First-principles data

At the DFT-PBEsol level, LaTi2Ga4 (space group I4/mmm) shows a formation enthalpy of -0.53 eV per atom.
According to DFT-r2SCAN, Sc_Zn in wurtzite zinc selenide (1 out of 24) (remark: doubtful: the moment doesn't fit the electron count, so bands are partly filled on this k-mesh) has a total magnetization of the cell of 0.750 μ_B and a largest atomic spin magnetic moment of 0.467 μ_B.
According to DFT-HSE06, the (11-20) facet of diyttrium carbide electride (7.1 Å thick film) has an electronic density of states near the Fermi level (within about 0.2 eV) of 0.494 states/eV per atom.
According to DFT-PBEsol, a neutral Br vacancy in TlCdSbBr6 (space group P312) (27-atom cell) has a total magnetization of the cell of 1 μ_B and a largest atomic spin magnetic moment of 0.411 μ_B.
At the r2SCAN+D3(BJ) level, Ru_i (q = 0) in tetragonal LaRuRhAs2 (space group I-4m2) (25-atom supercell) shows an electronic density of states near the Fermi level (within about 0.4 eV) of 0.498 states/eV per atom.
According to GAM, the (11-20) facet of rhombohedral RuNi2Cu (space group R3m) (3.8 Å thick film) has a calculated bandgap of 0.00 eV.
According to DFT-HSE06, rhombohedral CuAg3Al4O8 (space group R-3m) has an energy of mixing ΔE_mix (reference states: CuAlO2 and AgAlO2, both in space group R-3m) of 10.86 meV/atom.
According to DFT-HSE06, the (110) surface of TaMo3 (space group Fm-3m) (6.7 Å film) has an electronic density of states near the Fermi level (within about 0.2 eV) of 0.845 states/eV per atom.
According to DFT-r2SCAN, Mg_Nb (7-fold site) in tetragonal Nb5Te4 (space group I4/m) (1 out of 15) has a lattice parameter a of 10.28 angstrom, a unit-cell edge length c of 4.125 angstrom and a ΔV_atom/V_atom of 9.023 %.
According to AM05, monoclinic Pt7PdGe2Si6 (space group Pm) has an electronic density of states near the Fermi level (within about 0.4 eV) of 0.264 states/eV per atom.
At the SOGGA level, orthorhombic Ba3SrBi2S (space group Immm) shows a formation enthalpy of -1.20 eV per atom.
According to DFT-PBEsol, monoclinic PdAuCu2In4Sn8 (space group C2/m) has an electronic density of states near the Fermi level (within about 0.4 eV) of 0.446 states/eV per atom and an energy of mixing ΔE_mix (reference states: AuCuIn2Sn4 and PdCuIn2Sn4, both in space group P2/m) of -0.235 meV/atom.
At the DFT-PBEsol level, orthorhombic MoPt2 (space group Immm) shows a formation enthalpy of -0.40 eV per atom.
At the DFT-r2SCAN level, monoclinic BaPdSeS (space group P2_1/m) shows a mass density of 5.411 g/cm^3, a mean NN distance of 2.605 angstrom, a lattice parameter a of 6.391 angstrom, a b-axis length of 5.733 angstrom, a unit-cell edge length c of 6.544 angstrom and an angle β between the conventional lattice vectors a and c of 114.8 degrees.
According to DFT-r2SCAN, Pd_Pt (site 1 of 2) in D0c Pt3Al (1 out of 24) has an electronic density of states near the Fermi level (within about 0.4 eV) of 0.487 states/eV per atom.
According to DFT (LDA), the (010) surface of Y3Au2Ge4 (space group C2/m) (4.4 Å film) has an electronic density of states near the Fermi level (within about 0.2 eV) of 0.335 states/eV per atom.